Simulation summary

compound; space group; case; method; remark; result; measured
C15 Co2Hf; Fd-3m, No. 227; -; DFT-PBE; doubtful; net moment 0.46 μB per atom; -
tetragonal Al2SbAs; P-4m2, No. 115; (1,1) superlattice; GW (G₀W₀@PBE); -; calculated band gap 1.14 eV; -
Ag2CoSn; Pm; -; PET-OMat-S (machine-learned potential); -; volume 17.4 Å³ per atom; -
zinc-blende gallium arsenide; F-43m, No. 216; -; PET-MAD-S 1.6 (machine-learned potential); -; bulk modulus 63 GPa; bulk modulus = 75.5 GPa (300 K, adiabatic)